Simulation summary

HSE06 run on SrV2O6 (space group Pnma) finished: drain-induced barrier lowering of the n-type transistor = 78 mV/V, mobility of electrons along the channel = 2.5 cm²/(V s), rate at which polar phonons scatter the channel's electrons = 181.9 per ps, subthreshold swing of the n-type transistor = 76 mV per decade